monoclinic Gd₂OS₂ in P2₁/c, at 600 kelvin by DFT-r2SCAN -> median mean free path of heat carriers 20 nm, κ-weighted median phonon speed 2.3 km s⁻¹, median phonon scattering time for heat-carrying modes 7.4 ps
gamma-CuMoO₄, at 300 kelvin by DFT-r2SCAN -> median mean free path of heat carriers 29 nm, κ-weighted median phonon speed 2.7 km s⁻¹, median phonon scattering time for heat-carrying modes 9.8 ps
rhombohedral Ba₄ZrSe₆ in R-3c, at 300 kelvin by r2SCAN+rVV10 -> median mean free path of heat carriers 20 nm, κ-weighted median phonon speed 1.9 km s⁻¹, median phonon scattering time for heat-carrying modes 9.3 ps
TiOBr in Pmmn, at 600 K by r2SCAN+U+rVV10 -> median mean free path of heat carriers 6.6 nm, κ-weighted median phonon speed 2.9 km s⁻¹, median phonon scattering time for heat-carrying modes 2.7 ps
hexagonal CoAuS₂ in P6₃/mmc, at 300 kelvin by DFT-r2SCAN -> median mean free path of heat carriers 89 nm, κ-weighted median phonon speed 3.2 km s⁻¹, median phonon scattering time for heat-carrying modes 24 ps
trigonal BaCoOsO₆ in P312, at 600 kelvin by r2SCAN+U -> median mean free path of heat carriers 9.5 nm, κ-weighted median phonon speed 2.5 km s⁻¹, median phonon scattering time for heat-carrying modes 3.9 ps
kawazulite (Bi₂Te₂Se), at 300 kelvin by r2SCAN+rVV10 -> median mean free path of heat carriers 40 nm, κ-weighted median phonon speed 1.3 km s⁻¹, median phonon scattering time for heat-carrying modes 27 ps
trigonal CoU₂O₆ in P321, at 600 kelvin by r2SCAN+U -> median mean free path of heat carriers 24 nm, κ-weighted median phonon speed 2.3 km s⁻¹, median phonon scattering time for heat-carrying modes 8.8 ps
K2NiO2 in I4/mmm, at 300 K by r2SCAN+U -> median mean free path of heat carriers 12 nm, κ-weighted median phonon speed 2.0 km s⁻¹, median phonon scattering time for heat-carrying modes 5.7 ps
Ca2Fe2O7 in Imma, at 300 K by r2SCAN+U -> median mean free path of heat carriers 18 nm, κ-weighted median phonon speed 4.0 km s⁻¹, median phonon scattering time for heat-carrying modes 3.1 ps
monoclinic BaVO₂(PO₄) in P2₁/c, at 600 kelvin by DFT-r2SCAN -> median mean free path of heat carriers 7.9 nm, κ-weighted median phonon speed 2.4 km s⁻¹, median phonon scattering time for heat-carrying modes 3.2 ps
famatinite Cu₃SbS₄, at 300 kelvin by DFT-r2SCAN -> median mean free path of heat carriers 100 nm, κ-weighted median phonon speed 2.4 km s⁻¹, median phonon scattering time for heat-carrying modes 43 ps